| Formula | Symmetry | System | Functional | on-site force constant of V along the softest direction [eV/Å²] | Middle eigenvalue of the on-site force-constant matrix of V [eV/Å²] | on-site IFC of V (stiffest axis) [eV/Å²] |
|---|---|---|---|---|---|---|
| IGZO (ZnInGaO4) | R3m | vanadium atom occupying an In lattice site, ordered model, charge +2 | r2SCAN | 18.6 | 27.6 | 27.6 |